{"formula": "CaPrCrO₄", "sg": "No. 36", "xc": "r2SCAN+U, with HSE06's ε∞", "maximum thickness-mode coupling k_t² for longitudinal bulk acoustic waves [%]": 0.4, "piezoelectric voltage coefficient g33 along the direction of its maximum [mV m/N]": 12.2, "highest thin-film figure of merit for energy harvesting (e31,f²/ε) [GPa]": 0.3, "largest squared coupling factor of the thickness-shear mode [%]": 0.1}